## Ag3CdMg6(10-2) surface (space group P21/m, #11)
r²SCAN results
surface energy: 0.8 J/m2

## Si4Y5(010) surface (space group Pnma, #62)
r²SCAN results
surface energy: 1.1 J/m2